Calculated properties

Q: What does HISS+SOC give for a ClO$_3$PbV(001) slab in Pnma (10.7 Å thick layer)?
A: The EA is 5.0 eV.

Task: estimate the vdW-DF3-opt2 result for a neutral In-site vacancy (V$_{\mathrm{In}}$) in CuInSe$_3$Sr in P2$_1$/m (24 atoms per supercell, pure elements as reference) (remark: doubtful: it includes the strain energy of another functional's geometry).
Answer: formation energy 2.9 eV